r2SCAN meta-GGA predicts that Sr3SiO5 (space group I4/mcm) has a bulk modulus of 95 GPa.
r²SCAN+U+rVV10 gives FeAs2O4 (space group P42/mbc, #135) a bulk modulus of 66 GPa.
r2SCAN meta-GGA predicts that IrPtSi (space group F-43m, #216) has a bulk modulus of 260 GPa.
r²SCAN+U gives Cs2Ba2Mn3TeO12 (space group P-3m1) a bulk modulus of 61 GPa.
r2SCAN meta-GGA predicts that Li3Cd2Zn2NbS8 (space group P-4, #81) has a bulk modulus of 43 GPa.
r2SCAN meta-GGA predicts that Zr12PtC8Bi8 (space group R-3m) has a bulk modulus of 100 GPa.
r2SCAN meta-GGA predicts that Ta5C4N (space group R3m, #160) has a bulk modulus of 337 GPa.
r2SCAN meta-GGA gives BaCa6Bi2SiO6 (space group Cmcm, #63) a bulk modulus of 52 GPa.